First-principles data

Within r2SCAN with semicore states, an In atom (bonded to 6 O at 2.15 to 2.28 Å) in a-InGaZnO4 (undefected host, quenched structure no. 1) (remark: such values missed their lab check, which had only other elements; a learned potential made the glass) is found to have a ¹¹⁵In NMR quadrupolar coupling parameter C_Q of -144 MHz.